DFT results

We ran PBE on the (110) surface of rock-salt CaSe (Fm-3m) (8.4 Å film) and found that its valence band maximum below the vacuum level is 4.51 eV.
When the BrCs3I2(100) surface (Cmmm) (12.6 Å thin film) is calculated with PBE0@PBE, the valence band maximum below the vacuum level is 5.88 eV.
When the C2PbSi(11-20) surface (P3m1) (3.4 Å thin film) is calculated with PW91, the valence band maximum below the vacuum level is 4.82 eV.
When the AlInPSb(11-20) surface (R3m) (4.2 Å thin film) is calculated with PBEsol, the valence band maximum below the vacuum level is 5.37 eV.